crystal	space group	method	monolayer electron affinity [eV]	layer height h from lowest to highest nucleus [Å]	layer strain upon isolation from the bulk [%]
KCeI4	C2/m	r²SCAN+rVV10	4.62	3.59	-0.2